{"formula": "3C-CSi", "case": "C-site Ge (Ge(C)), charge +2, 2 unpaired electrons", "xc": "PBEsol", "remark": "rough, as its electronic state depends on the k-points", "Ge self-force constant along the softest principal axis [eV/Å²]": 16.3, "intermediate principal value of the onsite force-constant tensor Φii of the germanium atom [eV/Å²]": 16.3, "on-site force constant of Ge along the stiffest direction [eV/Å²]": 23.4}
{"formula": "α-Al2O3", "sg": "R-3c", "case": "Al-site Ge (Ge(Al)), charge +1", "xc": "PBEsol", "Ge self-force constant along the softest principal axis [eV/Å²]": 27.2, "intermediate principal value of the onsite force-constant tensor Φii of the germanium atom [eV/Å²]": 31.3, "on-site force constant of Ge along the stiffest direction [eV/Å²]": 31.3}